CdHg2Zn2Te5 in R3m, (010) surface, 4.5 Å film by r²SCAN => computed bandgap energy 2.05 eV
ScCuB in Cmcm, (100) surface, 5.1 Å film by DFT-LDA => computed bandgap energy 0.00 eV
Sr2MgSb2 in Cmc21, (100) slab, film thickness 9.5 Å by SCAN+rVV10 => computed bandgap energy 0.84 eV
AuBi in Fm-3m, (110) surface, 10.3 Å film by r2SCAN+SOC => computed bandgap energy 0.00 eV
In2BiO5 in C2/c by PBEsol+D3(BJ) (remark: doubtful: the cells may differ in a second way, such as a distortion that only some of them made, so their differences needn't come from the stated change) => computed bandgap energy 0.00 eV
AuSn2Sb in R-3m, (10-10) slab, film thickness 6.1 Å by HSE => computed bandgap energy 0.00 eV
BaIrRhB2 in I-4m2 by r²SCAN => computed bandgap energy 0.00 eV
CBiO3 in R-3m, 2D sheet, number of layers: 2 by HISS => computed bandgap energy 3.40 eV
wurtzite CdO in P63mc by HSEsol => computed bandgap energy 1.00 eV [expt.: CdO (Fm-3m): optical gap = 2.2 eV]
CaIrNiP2 in I-4m2, (100) slab, film thickness 9.9 Å by HSE => computed bandgap energy 0.00 eV
InAl4P3Sb2 in R3m, (11-20) slab, film thickness 6.2 Å by WC => computed bandgap energy 0.22 eV
CrWCN in P3m1 by GGA-PBEsol => computed bandgap energy 0.00 eV